Calculated properties

* H$_2$O* on CH$_2$CHCH$_2$-precovered Ir(211), 1.8 CH$_2$CHCH$_2$ nm⁻², 1.09 nm² cell: rev-vdW-DF2 d(O_ads–Ir_surf), shortest 2.30 Å, longest O-H bond length in the adsorbate 0.99 Å